Relaxed structures from a DFT study of CN adsorbed on Si-terminated Mo3Si(110) precovered with 17.7 Si per nm²

They can include metastable forms and reference structures, such as a clean host or a free molecule. Learned potentials proposed many of the starting structures, and made any amorphous part.

A slab (CMo48NSi48), relaxed in rev-vdW-DF2 with the first 32 atoms held:
98
Lattice="11.9807 0 0 -3.9936 11.2955 0 0 0 25" pbc="T T F"
Si 5.99 0 6
Si 9.984 1.412 6
Si 1.997 2.824 6
Si 5.99 4.236 6
Si -1.997 5.648 6
Si 1.997 7.06 6
Si 5.99 8.472 6
Si -1.997 9.884 6
Mo 0.499 0.706 6.865
Mo 3.494 0.706 6.865
Mo -0.499 3.53 6.865
Mo 8.486 3.53 6.865
Mo 4.493 6.354 6.865
Mo 7.488 6.354 6.865
Mo 0.499 9.178 6.865
Mo 3.494 9.178 6.865
Mo 7.987 0.706 7.729
Mo 5.99 2.118 7.729
Mo 3.994 3.53 7.729
Mo 1.997 4.942 7.729
Mo 0 6.354 7.729
Mo -1.997 7.766 7.729
Mo 7.987 9.178 7.729
Mo 5.99 10.589 7.729
Mo 1.498 2.118 8.594
Mo 10.483 2.118 8.594
Mo 6.489 4.942 8.594
Mo 9.485 4.942 8.594
Mo 2.496 7.766 8.594
Mo 5.491 7.766 8.594
Mo -1.498 10.589 8.594
Mo 1.498 10.589 8.594
Si 7.994 2.859 9.433
Si -0.001 4.233 9.448
Si -0.005 8.489 9.443
Si 3.995 9.863 9.449
Si 0.012 0.001 9.454
Si 3.965 1.405 9.452
Si 4.007 5.655 9.476
Si 7.973 7.045 9.479
Mo 6.501 0.74 10.28
Mo 9.468 0.666 10.255
Mo 5.467 3.503 10.287
Mo 2.513 3.572 10.309
Mo 1.483 6.3 10.298
Mo -1.449 6.422 10.29
Mo -2.572 9.12 10.321
Mo 6.51 9.219 10.325
Mo 10.012 3.558 11.143
Mo 1.997 9.184 11.114
Mo 1.954 0.659 11.213
Mo -0.008 2.115 11.173
Mo 8.009 4.991 11.246
Mo 6.01 6.351 11.244
Mo 3.995 7.74 11.194
Mo 0.002 10.59 11.156
Mo 7.54 2.25 12.002
Mo 4.342 2.042 12.061
Mo -0.414 7.859 12.098
Mo 4.407 10.572 12.104
Mo 0.519 4.842 12.171
Mo 3.574 5 12.2
Mo 7.527 10.648 12.225
Mo 8.442 7.708 12.254
Si 9.862 1.281 12.688
Si -1.861 5.766 12.655
Si 1.916 6.991 12.704
Si -2.003 9.758 12.681
Si 6.154 0.337 12.845
Si 2.005 2.869 12.758
Si 5.885 3.994 12.799
Si 6.022 8.581 12.763
Si 3.317 8.886 13.406
Si 0.873 9.649 13.432
Si 3.281 0.426 13.569
Si -0.901 3.163 13.568
Si 8.75 3.741 13.631
Si 0.464 1.119 13.656
Si 7.283 5.816 13.705
Si 4.905 6.508 13.652
Si 3.977 3.252 14.375
Si 2.399 5.275 14.438
Si 7.117 2.05 14.585
Si 8.642 9.348 14.621
Si 6.44 10.249 14.563
Si 8.373 0.041 14.709
Si -1.422 6.272 14.881
Si -0.191 8.251 14.983
Si 0.278 4.47 15.093
Si 2.092 7.569 15.238
Si 1.749 2.385 15.326
Si 6.061 4.101 15.378
Si 8.298 7.144 15.359
Si 5.317 8.143 15.383
C 3.489 8.892 15.368
Si 1.73 11.168 15.376
Si -1.272 10.417 15.547
N 3.285 10.26 15.703

A slab (CMo48NSi48), relaxed in rev-vdW-DF2 with the first 32 atoms held:
98
Lattice="11.9807 0 0 -3.9936 11.2955 0 0 0 25" pbc="T T F"
Si 5.99 0 6
Si 9.984 1.412 6
Si 1.997 2.824 6
Si 5.99 4.236 6
Si -1.997 5.648 6
Si 1.997 7.06 6
Si 5.99 8.472 6
Si -1.997 9.884 6
Mo 0.499 0.706 6.865
Mo 3.494 0.706 6.865
Mo -0.499 3.53 6.865
Mo 8.486 3.53 6.865
Mo 4.493 6.354 6.865
Mo 7.488 6.354 6.865
Mo 0.499 9.178 6.865
Mo 3.494 9.178 6.865
Mo 7.987 0.706 7.729
Mo 5.99 2.118 7.729
Mo 3.994 3.53 7.729
Mo 1.997 4.942 7.729
Mo 0 6.354 7.729
Mo -1.997 7.766 7.729
Mo 7.987 9.178 7.729
Mo 5.99 10.589 7.729
Mo 1.498 2.118 8.594
Mo 10.483 2.118 8.594
Mo 6.489 4.942 8.594
Mo 9.485 4.942 8.594
Mo 2.496 7.766 8.594
Mo 5.491 7.766 8.594
Mo -1.498 10.589 8.594
Mo 1.498 10.589 8.594
Si 3.993 9.859 9.445
Si 0.005 0.011 9.467
Si 3.972 1.399 9.462
Si 8.001 2.847 9.466
Si -0.006 4.229 9.454
Si 4.012 5.654 9.459
Si 7.966 7.035 9.467
Si 0.007 8.494 9.457
Mo 9.464 0.656 10.295
Mo 6.53 0.753 10.278
Mo 5.462 3.473 10.287
Mo 2.529 3.576 10.303
Mo 1.466 6.3 10.285
Mo -1.463 6.417 10.29
Mo -2.563 9.125 10.274
Mo 6.522 9.208 10.317
Mo 1.974 0.702 11.212
Mo 0.004 2.145 11.179
Mo 10.006 3.562 11.172
Mo 8.001 4.953 11.218
Mo 5.994 6.343 11.227
Mo 3.981 7.729 11.18
Mo 2.005 9.188 11.152
Mo 0.015 10.617 11.182
Mo -0.446 7.865 12.106
Mo 4.449 10.442 12.106
Mo 4.412 2.046 12.172
Mo 7.588 2.147 12.169
Mo 0.477 4.891 12.188
Mo 3.54 5.021 12.166
Mo 8.413 7.732 12.204
Mo 7.528 10.678 12.243
Si -2.018 9.764 12.585
Si 6.093 0.127 12.708
Si 9.933 1.286 12.726
Si 5.91 4.086 12.713
Si -1.908 5.789 12.668
Si 1.878 7.035 12.663
Si 2.009 2.936 12.752
Si 6.042 8.502 12.752
Si 0.844 9.575 13.473
Si 3.23 0.441 13.619
Si 0.572 1.141 13.639
Si -0.892 3.187 13.576
Si 7.28 5.85 13.602
Si 3.3 8.845 13.58
Si 8.7 3.776 13.668
Si 4.835 6.526 13.669
Si 8.063 0.58 14.335
Si 5.969 2.124 14.351
Si 3.869 3.555 14.388
Si 2.231 5.437 14.398
Si 8.348 9.565 14.399
Si 5.921 10.408 14.369
Si -1.566 6.288 14.925
Si -0.125 8.11 15.005
Si 0.211 4.511 15.138
Si 8.127 7.363 15.155
Si -1.434 10.094 15.236
Si 1.774 2.498 15.298
Si 6.014 4.371 15.336
Si 1.955 11.15 15.294
Si 5.665 8.108 15.36
Si 2.3 7.687 15.47
C -1.474 10.835 16.933
N -1.518 11.227 18.031

A slab (CMo48NSi48), relaxed in rev-vdW-DF2 with the first 32 atoms held:
98
Lattice="11.9807 0 0 -3.9936 11.2955 0 0 0 25" pbc="T T F"
Si 5.99 0 6
Si 9.984 1.412 6
Si 1.997 2.824 6
Si 5.99 4.236 6
Si -1.997 5.648 6
Si 1.997 7.06 6
Si 5.99 8.472 6
Si -1.997 9.884 6
Mo 0.499 0.706 6.865
Mo 3.494 0.706 6.865
Mo -0.499 3.53 6.865
Mo 8.486 3.53 6.865
Mo 4.493 6.354 6.865
Mo 7.488 6.354 6.865
Mo 0.499 9.178 6.865
Mo 3.494 9.178 6.865
Mo 7.987 0.706 7.729
Mo 5.99 2.118 7.729
Mo 3.994 3.53 7.729
Mo 1.997 4.942 7.729
Mo 0 6.354 7.729
Mo -1.997 7.766 7.729
Mo 7.987 9.178 7.729
Mo 5.99 10.589 7.729
Mo 1.498 2.118 8.594
Mo 10.483 2.118 8.594
Mo 6.489 4.942 8.594
Mo 9.485 4.942 8.594
Mo 2.496 7.766 8.594
Mo 5.491 7.766 8.594
Mo -1.498 10.589 8.594
Mo 1.498 10.589 8.594
Si 3.969 1.402 9.445
Si 0.002 0.006 9.471
Si 8.004 2.838 9.464
Si -0.005 4.243 9.451
Si 4.006 5.661 9.46
Si 7.964 7.041 9.466
Si 0.013 8.483 9.453
Si 3.999 9.861 9.454
Mo 9.454 0.659 10.313
Mo 6.534 0.755 10.266
Mo 5.462 3.486 10.273
Mo 2.512 3.58 10.288
Mo 1.469 6.308 10.313
Mo -1.455 6.429 10.289
Mo -2.56 9.123 10.285
Mo 6.526 9.226 10.343
Mo -0.027 2.135 11.135
Mo -0.011 10.591 11.129
Mo 1.957 0.688 11.216
Mo 10.002 3.561 11.162
Mo 7.976 4.943 11.2
Mo 5.985 6.345 11.214
Mo 3.972 7.745 11.185
Mo 1.994 9.183 11.165
Mo 4.407 2.054 12.05
Mo 3.559 5.011 12.121
Mo -0.429 7.856 12.141
Mo 4.442 10.463 12.139
Mo 7.568 2.181 12.198
Mo 0.475 4.868 12.231
Mo 8.397 7.746 12.185
Mo 7.539 10.743 12.281
Si -1.915 5.763 12.611
Si 6.107 0.17 12.667
Si 9.931 1.339 12.748
Si 2.009 2.925 12.675
Si 5.891 4.027 12.747
Si 1.89 6.98 12.749
Si -2.017 9.746 12.653
Si 6.043 8.524 12.759
Si 3.285 0.408 13.508
Si 0.787 9.704 13.485
Si 8.86 3.799 13.63
Si 7.302 5.801 13.592
Si 4.792 6.575 13.622
Si 3.28 8.81 13.576
Si -0.723 3.097 13.706
Si 0.747 1.156 13.785
Si 8.094 0.554 14.398
Si 3.943 3.718 14.406
Si 8.329 9.507 14.393
Si 5.983 10.454 14.401
Si 2.105 5.205 14.476
C 4.086 1.806 14.668
Si 6.765 2.509 14.749
Si -1.522 6.486 14.769
Si -0.034 8.208 15.062
N 5.346 1.471 15.246
Si 8.138 7.314 15.152
Si -0.023 4.65 15.291
Si 5.667 8.112 15.348
Si -1.49 10.162 15.251
Si 1.935 11.072 15.328
Si 5.971 4.668 15.397
Si 2.335 7.522 15.397
Si 2.351 1.263 15.729

A slab (CMo48NSi48), relaxed in rev-vdW-DF2 with the first 32 atoms held:
98
Lattice="11.9807 0 0 -3.9936 11.2955 0 0 0 25" pbc="T T F"
Si 5.99 0 6
Si 9.984 1.412 6
Si 1.997 2.824 6
Si 5.99 4.236 6
Si -1.997 5.648 6
Si 1.997 7.06 6
Si 5.99 8.472 6
Si -1.997 9.884 6
Mo 0.499 0.706 6.865
Mo 3.494 0.706 6.865
Mo -0.499 3.53 6.865
Mo 8.486 3.53 6.865
Mo 4.493 6.354 6.865
Mo 7.488 6.354 6.865
Mo 0.499 9.178 6.865
Mo 3.494 9.178 6.865
Mo 7.987 0.706 7.729
Mo 5.99 2.118 7.729
Mo 3.994 3.53 7.729
Mo 1.997 4.942 7.729
Mo 0 6.354 7.729
Mo -1.997 7.766 7.729
Mo 7.987 9.178 7.729
Mo 5.99 10.589 7.729
Mo 1.498 2.118 8.594
Mo 10.483 2.118 8.594
Mo 6.489 4.942 8.594
Mo 9.485 4.942 8.594
Mo 2.496 7.766 8.594
Mo 5.491 7.766 8.594
Mo -1.498 10.589 8.594
Mo 1.498 10.589 8.594
Si 0.001 4.226 9.436
Si 3.974 9.858 9.447
Si 0.012 0.009 9.458
Si 3.976 1.396 9.465
Si 7.975 2.841 9.466
Si 4.003 5.643 9.476
Si 7.975 7.041 9.467
Si 0.007 8.475 9.451
Mo 9.444 0.674 10.276
Mo 6.519 0.753 10.292
Mo 5.443 3.487 10.306
Mo 2.547 3.578 10.318
Mo 1.495 6.293 10.293
Mo -1.467 6.408 10.295
Mo -2.54 9.137 10.303
Mo 6.531 9.217 10.298
Mo 9.988 3.51 11.116
Mo 1.982 0.695 11.195
Mo 0.003 2.122 11.151
Mo 7.999 4.928 11.207
Mo 5.985 6.328 11.173
Mo 3.97 7.722 11.177
Mo 1.97 9.135 11.187
Mo -0.024 10.562 11.177
Mo 0.424 4.824 12.089
Mo -0.467 7.796 12.144
Mo 4.438 10.487 12.061
Mo 4.416 2.011 12.168
Mo 8.413 7.734 12.195
Mo 7.56 10.728 12.188
Mo 7.562 2.171 12.262
Mo 3.556 4.999 12.392
Si 6.082 0.079 12.698
Si 9.93 1.276 12.721
Si 2.002 2.945 12.732
Si 5.915 4.108 12.731
Si -1.966 5.729 12.667
Si 1.83 6.904 12.746
Si 6.076 8.609 12.682
Si -2.01 9.735 12.737
Si 7.17 6.038 13.527
Si 3.297 8.884 13.502
Si 0.765 9.562 13.483
Si 3.256 0.364 13.573
Si 0.61 1.155 13.647
Si -0.818 3.199 13.572
Si 4.757 6.833 13.553
Si 8.864 3.741 13.678
Si 8.067 0.543 14.345
Si 5.951 10.382 14.348
Si 5.867 2.019 14.398
Si 3.753 3.234 14.496
Si 8.248 9.54 14.452
Si 0.693 4.711 14.743
Si -1.206 6.267 14.821
Si 2.782 5.858 14.902
Si 6.799 4.115 15.096
Si 8.375 7.274 15.14
Si -0.196 8.33 15.178
Si 1.964 11.078 15.305
Si 1.586 2.498 15.427
Si -1.601 10.371 15.405
C 4.241 4.779 15.541
Si 2.283 8.198 15.56
Si 5.824 7.036 15.742
N 5.459 5.166 15.875

A slab (CMo48NSi48), relaxed in rev-vdW-DF2 with the first 32 atoms held:
98
Lattice="11.9807 0 0 -3.9936 11.2955 0 0 0 25" pbc="T T F"
Si 5.99 0 6
Si 9.984 1.412 6
Si 1.997 2.824 6
Si 5.99 4.236 6
Si -1.997 5.648 6
Si 1.997 7.06 6
Si 5.99 8.472 6
Si -1.997 9.884 6
Mo 0.499 0.706 6.865
Mo 3.494 0.706 6.865
Mo -0.499 3.53 6.865
Mo 8.486 3.53 6.865
Mo 4.493 6.354 6.865
Mo 7.488 6.354 6.865
Mo 0.499 9.178 6.865
Mo 3.494 9.178 6.865
Mo 7.987 0.706 7.729
Mo 5.99 2.118 7.729
Mo 3.994 3.53 7.729
Mo 1.997 4.942 7.729
Mo 0 6.354 7.729
Mo -1.997 7.766 7.729
Mo 7.987 9.178 7.729
Mo 5.99 10.589 7.729
Mo 1.498 2.118 8.594
Mo 10.483 2.118 8.594
Mo 6.489 4.942 8.594
Mo 9.485 4.942 8.594
Mo 2.496 7.766 8.594
Mo 5.491 7.766 8.594
Mo -1.498 10.589 8.594
Mo 1.498 10.589 8.594
Si 4.004 5.66 9.442
Si 0.005 8.483 9.45
Si 3.988 9.861 9.442
Si 0.001 0.005 9.464
Si 3.976 1.397 9.479
Si 8.001 2.841 9.457
Si -0.005 4.246 9.455
Si 7.966 7.037 9.461
Mo 6.522 0.746 10.287
Mo 9.454 0.654 10.289
Mo 5.463 3.474 10.283
Mo 2.524 3.577 10.296
Mo 1.452 6.319 10.308
Mo -1.47 6.425 10.303
Mo -2.565 9.132 10.287
Mo 6.523 9.208 10.33
Mo 0.005 2.138 11.144
Mo 3.979 7.745 11.147
Mo 1.971 0.691 11.209
Mo 10.005 3.542 11.171
Mo 7.98 4.937 11.19
Mo 5.99 6.361 11.212
Mo 1.989 9.167 11.168
Mo -0.005 10.563 11.166
Mo 3.549 5.092 12.052
Mo 4.476 10.444 12.091
Mo 4.374 2.078 12.195
Mo 7.584 2.165 12.152
Mo 0.474 4.865 12.22
Mo -0.463 7.822 12.162
Mo 8.401 7.752 12.198
Mo 7.523 10.704 12.238
Si -1.94 5.722 12.639
Si 6.101 0.146 12.73
Si 9.939 1.332 12.71
Si 2.045 2.951 12.699
Si 5.863 4.114 12.708
Si -2.026 9.775 12.653
Si 1.903 6.987 12.76
Si 5.995 8.451 12.78
Si 3.443 0.264 13.497
Si 0.871 9.528 13.509
Si 7.38 5.843 13.566
Si 3.291 8.875 13.564
Si 0.508 1.179 13.68
Si -0.838 3.187 13.726
Si 8.74 3.742 13.684
Si 4.881 6.319 13.787
Si 8.056 0.669 14.312
Si 5.855 2.257 14.409
Si 2.29 5.026 14.358
Si 8.277 9.542 14.378
Si 5.877 10.435 14.358
Si 3.482 2.93 14.708
Si -1.396 6.648 14.702
Si 0.073 4.773 15.16
Si 8.213 7.351 15.165
Si 6.029 4.564 15.278
Si 2.517 7.382 15.307
Si 0.084 8.313 15.342
Si -1.517 10.227 15.281
Si 1.973 11.238 15.29
Si 5.654 8.105 15.355
Si 2.003 1.213 15.584
C 0.994 1.664 17.073
N 0.35 1.912 18.015
